Computed values

At the PBEsol level, Al1 Ge1 Mn1 (I4mm) (cell parameters taken from MnAlSi) shows a lowest zone-center optical phonon frequency (negative if imaginary) of 263.2 1/cm.
According to HSE06, Ca1 O6 Sb2 Sn1 (R3) (strained +2.25% in shear between [1$\bar{1}$00] and [0001]) (remark: doubtful: the k-points may have missed a band edge, or a crossing of bands) has a calculated VBM–CBM gap of 4.34 eV.
According to r2SCAN, Mg2 O3 Zn1 (I4/mmm) (at 4 gigapascals) has a dilatation ΔV/V of -2.120 %.
At the r²SCAN+D3(BJ) level, BaBO3 (P1) (at 3 GPa) shows a direction-averaged optical dielectric constant of 2.941 and a zero-frequency electronic refractive index (directional average) of 1.715.
According to PBEsol, Cs2 F6 Ga1 Rb1 (R$\bar{3}$) has a calculated E$_g$ (direct) of 6.212 eV.
At the PBEsol level, Cd1 K2 Se4 Si1 (I$\bar{4}$2m) shows an electron effective mass of 0.22 m₀.
According to r²SCAN+D3(BJ), Bi3 K1 Mg4 (R$\bar{3}$m) has a volume per atom of 31.3 A^3/atom.
At the r²SCANh level, ordered Sc$_{0.75}$Ga$_{0.25}$N (I4/mmm) shows a calculated VBM–CBM gap of 1.59 eV.
At the PBEsol level, BaZnCd (C2/m) shows an E$_{form}$ of -0.25 eV/atom.
At the CHGNet 0.3.0+D3(BJ) (machine-learned potential) level, ordered WS$_{1.25}$Se$_{0.75}$ (P3m1) (at 0.5 gigapascals) shows a lowest zone-center optical phonon frequency (negative if imaginary) of 12.47 1/cm.
At the HSE06 level, CoAu3 (P4/mmm) (remark: not the ground state) shows a lowest zone-center optical phonon frequency (negative if imaginary) of 52.94 1/cm.
At the SevenNet-0 (machine-learned potential) level, Ba1 O6 P1 Pd1 (P312) shows a G$_{VRH}$ of 35.62 GPa, a Young's modulus (Voigt–Reuss–Hill average) of 95.04 GPa, a stiffness matrix element C11 of 181.4 GPa, a stiffness matrix element C12 of 110.4 GPa, a stiffness matrix element C13 of 51.62 GPa and a stiffness matrix element C33 of 116.7 GPa.
At the PBEsol level, Al8 Ir2 Rh1 Ti1 (P4/mmm) shows a volume per atom of 17.5 A^3/atom.
At the r2SCAN level, Be3 Hg1 S3 Se1 (R3m) (ε_[11$\bar{2}$0] = +1%, uniaxial) shows an elastic strain energy of 0.562 meV/atom and a uniaxial normal stress (compression negative) of 1.012 GPa.
According to Stillinger-Weber (force field), Cd6Se5S (P31m) has a volume per atom of 27.2 A^3/atom.
According to PBEsol, Br5 Ni1 Tl2 (I4mm) has a mass density of 5.997 g/cc, a mean nearest-neighbor separation of 2.610 Å, a cell parameter a of 7.396 Å, a lattice constant c of 8.777 Å and a mean distance between the thallium site and the 10 closest atoms of 3.486 Å.
At the PBEsol level, Sc2 Se1 Te2 (Cc) shows a hole effective mass m$_h$* harmonically averaged over directions of 0.172 m₀, a G$_{VRH}$ of 25.17 GPa, a Young's modulus (Voigt–Reuss–Hill average) of 65.84 GPa, a largest normal-mode wavenumber at the simulation cell's Brillouin-zone center of 277.0 1/cm, a mixing energy relative to Sc$_2$Se$_3$ and Sc$_2$Te$_3$ in the R$\bar{3}$c structure of 23.69 meV/atom and a VRH Poisson's ratio of 0.308.
According to DD-RSH-CAM, O2 Sr1 (Cmcm) (biaxially strained by +2% in the (001) plane, cell otherwise fixed) has a calculated VBM–CBM gap of 7.14 eV.
At the LDA level, Ag1 Co1 In1 Pd1 (Pmmm) (remark: doubtful: it relaxed to a cell whose proportions differ from the given one's by over 8%) shows a magnetic moment per atom of 0.21 μB per atom.
At the GFN1-xTB (tight binding) level, Be1 Cu2 I4 (I$\bar{4}$2m) shows an electron effective mass of 0.17 m₀.
At the SOGGA level, Au1 F6 Ru1 (R$\bar{3}$) (remark: not the ground state) shows a magnetic moment per atom of 0.37 μB per atom.
According to r2SCAN, Na2PbSnCl6 (R3) has a hole effective mass m$_h$* harmonically averaged over directions of 1.576 m₀.
According to PBEsol, Cd2 Mg3 Se6 Zn1 (P$\bar{4}$m2) has a bulk modulus B of 51 GPa.
At the PBEsol level, Ag1 N1 Ti2 Zr1 (P4/mmm) shows a near-Fermi-level density of states (DOS, window half-width ≈ 0.2 eV) of 0.865 states/eV per atom, a G$_{VRH}$ of 87.83 GPa, a Young's modulus (Voigt–Reuss–Hill average) of 225.2 GPa, a stiffness matrix element C11 of 313.3 GPa, a stiffness matrix element C12 of 110.9 GPa and a stiffness matrix element C13 of 89.04 GPa.
At the PET-OMat-S (machine-learned potential) level, Ta3Ni (P4/mmm) (remark: without LO-TO splitting) shows a highest Γ-point phonon frequency of 187 1/cm.
At the r2SCAN level, ordered Sc$_3$Al$_{0.5}$Ga$_{0.5}$N (Fm$\bar{3}$m) shows a near-Fermi-level density of states (DOS, window half-width ≈ 0.2 eV) of 0.467 states/eV per atom.
At the r2SCAN level, Li1 N2 Ta1 (I$\bar{4}$2d) (cell parameters taken from LiVN$_2$) shows a static dielectric constant ε$_0$ of 10.0.
According to PBEsol, C5 Si4 Ti1 (Imm2) has an electron effective mass of 0.38 m₀.
At the r2SCAN level, V6CuNi (Pm-3) shows a volume per atom of 12.6 A^3/atom.
According to r²SCAN+rVV10, Bi1 La1 Mn1 O6 (P312) (remark: not the ground state) has a highest spin magnetic moment among all atomic sites of 2.614 μ_B.
According to PET-MAD-S 1.6+D3(BJ) (machine-learned potential), Au1 Ba2 P1 (R$\bar{3}$m) has a G$_{VRH}$ of 18.07 GPa, a Young's modulus (Voigt–Reuss–Hill average) of 46.27 GPa, a stiffness matrix element C11 of 61.95 GPa, a stiffness matrix element C12 of 20.61 GPa, a stiffness matrix element C13 of 26.43 GPa and a stiffness matrix element C33 of 46.86 GPa.
At the HSE06 level, LiCaCl3 (R3c) shows a calculated VBM–CBM gap of 7.15 eV.